G₀W₀@r2SCAN predicts that ordered RbZnAs$_{0.5}$P$_{0.5}$ in No. 187 (start: r²SCAN) has a G0W0-corrected r2SCAN minimum direct band gap of 1.41 eV and an energy difference between the lowest direct and fundamental quasiparticle gaps (G₀W₀, r²SCAN starting point) of 0.00 eV.